First-principles data

With vdW-DF-cx, we obtain for Rh4CuZnGa2 [I4mm] a density of states within about 0.4 eV of the Fermi level of 0.621 states/eV per atom.
Calculations on C12H8Br2AuN4 [P-1] (under 10 GPa pressure) with MS-PBEl (remark: doubtful: the average over energy may be far from the value at the Fermi level itself, and can even change the other way) yield a density of states within about 0.4 eV of the Fermi level of 0.102 states/eV per atom.
With MVS, we obtain for Sc2Fe2CSn2 [C2/m] (AFM stacking of FM (010) layers) a density of states within about 0.4 eV of the Fermi level of 0.614 states/eV per atom and a largest spin moment on one atom of 2.684 μB.
Calculations on VHfTaS6 [R-3] (R-3 ordering, 0% unlike pairs) with r2SCAN+D3(BJ) yield a density of states within about 0.4 eV of the Fermi level of 0.415 states/eV per atom, a spin polarisation near the Fermi level of 62.32 %, a largest spin moment on one atom of 1.583 μB and an energy relative to the R3 order of 23.44 meV/atom.
With HSE, we obtain for Nb5Ge3 [I4/mcm] a density of states within about 0.4 eV of the Fermi level of 0.346 states/eV per atom.
With GGA-PBEsol, we obtain for Ti4CoNi3Si4 [Pm] a density of states within about 0.4 eV of the Fermi level of 0.660 states/eV per atom.
Calculations on Ti3TaCo4Cu4 [Pmm2] with HISS yield a density of states within about 0.4 eV of the Fermi level of 0.535 states/eV per atom.
Calculations on Pb3ZrNb2O9 [Cm] with r²SCAN yield a density of states within about 0.4 eV of the Fermi level of 0.308 states/eV per atom.
With r²SCAN, we obtain for Li14MnCuO9 [P3] (remark: doubtful: the run may have ended in a false, metastable or unconverged electronic or spin state) a density of states within about 0.4 eV of the Fermi level of 0.290 states/eV per atom, a spin polarisation near the Fermi level of -5.84 % and a largest spin moment on one atom of 3.602 μB.
Calculations on TaV3Co4Ge4 [Pm] with N12 yield a density of states within about 0.4 eV of the Fermi level of 0.840 states/eV per atom.
With SG4, we obtain for Pt3AuPd2Cu6 [I4mm] (ε_biax = +3% in the (100) plane, all other strains zero) (remark: doubtful: the average over energy may be far from the value at the Fermi level itself, and can even change the other way) a density of states within about 0.4 eV of the Fermi level of 0.885 states/eV per atom.
Calculations on LaIrSi [P2_13] with OFR2 yield a density of states within about 0.4 eV of the Fermi level of 0.390 states/eV per atom.
With WC, we obtain for Sc3As2Se [P6_3/mmc] (keeping the Sc3As2Te lattice) a density of states within about 0.4 eV of the Fermi level of 0.362 states/eV per atom.
With GGA-PBEsol, we obtain for CrPd9Ag2 [P4/mmm] (spins alternating (110) planes) a density of states within about 0.4 eV of the Fermi level of 1.106 states/eV per atom, a largest spin moment on one atom of 2.801 μB and an energy relative to the ferromagnetic start of -57.90 meV per Cr atom.
Calculations on Pb2SnSi3C6 [P1] with HSE yield a density of states within about 0.4 eV of the Fermi level of 0.036 states/eV per atom.
Calculations on CoPtNi6Si8 [Pm] (under biaxial strain of -1% in the (001) plane) with r2SCAN+rVV10 yield a density of states within about 0.4 eV of the Fermi level of 0.262 states/eV per atom.